Calculated properties

amorphous In-Ga oxide (In:Ga = 3:1), O atom (bonded to 2 In and 1 Ga; 3.58 Å from the defect) at interstitial H (charge -1; as a hydroxyl; nearest metals In at 2.6 Å, In at 2.8 Å, In at 2.8 Å, In at 2.9 Å and Ga at 3.0 Å)
functional: DFT-r2SCAN
remark: not checked against measurements; a learned potential made the glass; the structure isn't a minimum in HSE06; it may ionize in a larger cell; metals trap two of the electrons, and in HSE06 such forms are almost never as stable as charge +1; includes a lasting rearrangement of the glass; without the cell's charged background, about 0.2 eV higher per unit of positive charge; with the core hole its sign may differ
initial-state ΔBE(O 1s) vs. the O mean in the defect-free film: -0.29 eV
O 1s binding energy shift without final-state effects, relative to the same atom in the absence of the defect: 0.06 eV

a-In–Ga–Zn–O with cation ratio In:Ga:Zn = 3:1:2, O atom (neighbours Ga at 1.81 Å (which has 4 O), In at 2.08 Å (6 O), In at 2.24 Å (5 O); 3.18 Å from the defect) at interstitial H (charge -1; as H on metal; nearest metals In at 1.7 Å, In at 3.1 Å, In at 3.3 Å, Ga at 3.6 Å and Zn at 3.7 Å)
functional: DFT-r2SCAN
remark: not checked against measurements; a learned potential made the glass; usually not the lowest form at this charge; without the cell's charged background, about 0.2 eV higher per unit of positive charge; with the core hole its sign may differ
initial-state ΔBE(O 1s) vs. the O mean in the defect-free film: -0.32 eV
O 1s binding energy shift without final-state effects, relative to the same atom in the absence of the defect: -0.34 eV

a-In-Zn-O (cation ratio In:Zn = 1:5), O atom (of a hydroxyl; neighbours Zn at 2.06 Å (which has 4 O), Zn at 2.07 Å (4 O), Zn at 2.09 Å (4 O); H at 0.970 Å; 0.97 Å from the defect) at interstitial H (charge +1; as a hydroxyl; nearest metals Zn at 2.4 Å, Zn at 2.5 Å, Zn at 2.5 Å, Zn at 2.6 Å and Zn at 2.7 Å)
functional: DFT-r2SCAN
remark: not checked against measurements; a learned potential made the glass; includes a lasting rearrangement of the glass; without the cell's charged background, about 0.2 eV higher per unit of positive charge; with the core hole its sign may differ
initial-state ΔBE(O 1s) vs. the O mean in the defect-free film: 1.33 eV
O 1s binding energy shift without final-state effects, relative to the same atom in the absence of the defect: 1.22 eV

a-In–Ga–Zn–O with cation ratio In:Ga:Zn = 2:3:1, O atom (bonded to 2 In, 1 Ga and 1 Zn; 3.88 Å from the defect) at interstitial H (charge -1; as a hydroxyl; nearest metals Ga at 2.5 Å, Ga at 2.7 Å, In at 2.8 Å, In at 3.0 Å and Ga at 3.2 Å)
functional: DFT-r2SCAN
remark: not checked against measurements; a learned potential made the glass; it may ionize in a larger cell; metals trap two of the electrons, and in HSE06 such forms are almost never as stable as charge +1; without the cell's charged background, about 0.2 eV higher per unit of positive charge; with the core hole its sign may differ
initial-state ΔBE(O 1s) vs. the O mean in the defect-free film: -0.08 eV
O 1s binding energy shift without final-state effects, relative to the same atom in the absence of the defect: 0.14 eV

amorphous In-Ga-Zn oxide (In:Ga:Zn = 5:1:3), O atom (bonded to 2 In, 1 Ga and 1 Zn; 3.86 Å from the defect) at an O vacancy (charge +2; the missing O was bonded to 4 In; nearest metals In at 2.2 Å, In at 2.4 Å, In at 2.4 Å, In at 2.4 Å and Zn at 3.6 Å)
functional: DFT-r2SCAN
remark: not checked against measurements; a learned potential made the glass; without the cell's charged background, about 0.2 eV higher per unit of positive charge; with the core hole its sign may differ
initial-state ΔBE(O 1s) vs. the O mean in the defect-free film: 0.27 eV
O 1s binding energy shift without final-state effects, relative to the same atom in the absence of the defect: 0.19 eV

amorphous InGaZnO4 (cooled at 3 K/ps), O atom (bonded to 1 In, 1 Ga and 1 Zn; to 1 In, 2 Ga and 1 Zn without the defect; 3.65 Å from the defect) at an O vacancy (charge +2; the missing O was bonded to 1 In, 1 Ga and 2 Zn; nearest metals Zn at 1.8 Å, Zn at 1.8 Å, Ga at 2.7 Å, In at 3.0 Å and Zn at 3.0 Å)
functional: DFT-r2SCAN
remark: not checked against measurements; a learned potential made the glass; includes a lasting rearrangement of the glass; without the cell's charged background, about 0.2 eV higher per unit of positive charge; with the core hole its sign may differ
initial-state ΔBE(O 1s) vs. the O mean in the defect-free film: 0.43 eV
O 1s binding energy shift without final-state effects, relative to the same atom in the absence of the defect: -0.04 eV

a-In–Ga–Zn–O with cation ratio In:Ga:Zn = 5:1:6, O atom (bonded to 3 In; 2.72 Å from the defect) at an O vacancy (charge 0; the missing O was bonded to 2 In and 2 Zn; nearest metals Zn at 1.7 Å, In at 1.8 Å, In at 2.0 Å, Zn at 2.4 Å and Zn at 3.1 Å)
functional: DFT-r2SCAN
remark: not checked against measurements; a learned potential made the glass; with the core hole its sign may differ
initial-state ΔBE(O 1s) vs. the O mean in the defect-free film: -0.12 eV
O 1s binding energy shift without final-state effects, relative to the same atom in the absence of the defect: 0.11 eV

amorphous In-Ga-Zn oxide (In:Ga:Zn = 3:2:1), O atom (bonded to 3 In and 1 Ga; 3.19 Å from the defect) at an O vacancy (charge +2; the missing O was bonded to 2 In and 1 Ga; nearest metals In at 2.0 Å, In at 2.4 Å, Ga at 2.6 Å, Ga at 3.0 Å and Ga at 3.4 Å)
functional: DFT-r2SCAN
remark: not checked against measurements; a learned potential made the glass; without the cell's charged background, about 0.2 eV higher per unit of positive charge; with the core hole its sign may differ
initial-state ΔBE(O 1s) vs. the O mean in the defect-free film: 0.30 eV
O 1s binding energy shift without final-state effects, relative to the same atom in the absence of the defect: 0.15 eV

a-In-Zn-O (cation ratio In:Zn = 1:3), O atom (bonded to 4 Zn; 3.91 Å from the defect) at interstitial H (charge +1; as a hydroxyl; nearest metals Zn at 2.4 Å, Zn at 2.4 Å, Zn at 2.5 Å, Zn at 2.9 Å and Zn at 2.9 Å)
functional: DFT-r2SCAN
remark: not checked against measurements; a learned potential made the glass; without the cell's charged background, about 0.2 eV higher per unit of positive charge; with the core hole its sign may differ
initial-state ΔBE(O 1s) vs. the O mean in the defect-free film: 0.29 eV
O 1s binding energy shift without final-state effects, relative to the same atom in the absence of the defect: 0.14 eV

a-In–Ga–Zn–O with cation ratio In:Ga:Zn = 4:2:3, O atom (neighbours Ga at 1.92 Å (which has 4 O), Zn at 1.94 Å (4 O), Ga at 1.98 Å (5 O), In at 2.63 Å (5 O); 3.35 Å from the defect) at an O vacancy (charge 0; the missing O was bonded to 2 In and 1 Ga; nearest metals Ga at 1.4 Å, In at 1.8 Å, In at 2.3 Å, Zn at 2.7 Å and Zn at 3.4 Å)
functional: DFT-r2SCAN
remark: not checked against measurements; a learned potential made the glass; with the core hole its sign may differ
initial-state ΔBE(O 1s) vs. the O mean in the defect-free film: -0.05 eV
O 1s binding energy shift without final-state effects, relative to the same atom in the absence of the defect: -0.37 eV

a-In–Ga–Zn–O with cation ratio In:Ga:Zn = 2:2:1, O atom (bonded to 2 Ga and 1 Zn; 2.90 Å from the defect) at interstitial H (charge +1; as a hydroxyl; nearest metals Ga at 2.2 Å, Ga at 2.5 Å, Ga at 2.7 Å, In at 2.8 Å and Ga at 3.3 Å)
functional: DFT-r2SCAN
remark: not checked against measurements; a learned potential made the glass; without the cell's charged background, about 0.2 eV higher per unit of positive charge; with the core hole its sign may differ
initial-state ΔBE(O 1s) vs. the O mean in the defect-free film: 0.27 eV
O 1s binding energy shift without final-state effects, relative to the same atom in the absence of the defect: 0.07 eV

a-In–Ga–Zn–O with cation ratio In:Ga:Zn = 1:1:2, O atom (neighbours Ga at 1.84 Å (which has 5 O), Zn at 1.96 Å (4 O), In at 2.09 Å (6 O)), quenched structure 1, no defects
functional: DFT-r2SCAN
remark: not checked against measurements; a learned potential made the glass
initial-state ΔBE(O 1s) vs. the O mean in the defect-free film: -0.30 eV

a-In–Ga–Zn–O with cation ratio In:Ga:Zn = 2:1:1, O atom (bonded to 2 In, 1 Ga and 1 Zn; 3.89 Å from the defect) at interstitial H (charge -1; as H on metal; nearest metals In at 1.8 Å, Zn at 2.0 Å, In at 2.8 Å, In at 2.9 Å and Ga at 2.9 Å)
functional: DFT-r2SCAN
remark: not checked against measurements; a learned potential made the glass; usually not the lowest form at this charge; without the cell's charged background, about 0.2 eV higher per unit of positive charge; with the core hole its sign may differ
initial-state ΔBE(O 1s) vs. the O mean in the defect-free film: 0.66 eV
O 1s binding energy shift without final-state effects, relative to the same atom in the absence of the defect: 0.12 eV

a-In–Ga–Zn–O with cation ratio In:Ga:Zn = 1:2:1, O atom (bonded to 1 In, 2 Ga and 1 Zn; to 1 In and 2 Ga without the defect; 3.80 Å from the defect) at an O vacancy holding two H (charge +2; as one H on metal and a hydroxyl; the missing O was bonded to 1 In, 2 Ga and 1 Zn; nearest metals Zn at 1.8 Å, In at 2.0 Å, Ga at 2.4 Å, Ga at 2.8 Å and Ga at 3.2 Å)
functional: DFT-r2SCAN
remark: not checked against measurements; a learned potential made the glass; includes a lasting rearrangement of the glass; without the cell's charged background, about 0.2 eV higher per unit of positive charge; with the core hole its sign may differ
initial-state ΔBE(O 1s) vs. the O mean in the defect-free film: 0.01 eV
O 1s binding energy shift without final-state effects, relative to the same atom in the absence of the defect: -0.16 eV

amorphous In-Zn oxide (In:Zn = 1:2), O atom (bonded to 2 In and 2 Zn; 2.84 Å from the defect) at interstitial H (charge +1; as a hydroxyl; nearest metals Zn at 2.5 Å, Zn at 2.6 Å, In at 2.6 Å, In at 2.6 Å and Zn at 2.8 Å)
functional: DFT-r2SCAN
remark: not checked against measurements; a learned potential made the glass; without the cell's charged background, about 0.2 eV higher per unit of positive charge; with the core hole its sign may differ
initial-state ΔBE(O 1s) vs. the O mean in the defect-free film: 0.23 eV
O 1s binding energy shift without final-state effects, relative to the same atom in the absence of the defect: 0.08 eV

amorphous In-Ga oxide (In:Ga = 2:1), O atom (bonded to 1 In and 2 Ga; 2.81 Å from the defect) at an O vacancy holding two H (charge +2; as one H on metal and a hydroxyl; the missing O was bonded to 3 In and 1 Ga; nearest metals In at 2.1 Å, Ga at 2.1 Å, In at 2.4 Å, In at 2.6 Å and In at 3.3 Å)
functional: DFT-r2SCAN
remark: not checked against measurements; a learned potential made the glass; without the cell's charged background, about 0.2 eV higher per unit of positive charge; with the core hole its sign may differ
initial-state ΔBE(O 1s) vs. the O mean in the defect-free film: 0.82 eV
O 1s binding energy shift without final-state effects, relative to the same atom in the absence of the defect: 0.27 eV